DFT results

GaSe, sheet, +0.5% uniaxial strain along a shortest lattice vector; r2SCAN meta-GGA; lowest Γ-point phonon frequency excluding acoustic modes (imaginary reported as negative) 57.60 1/cm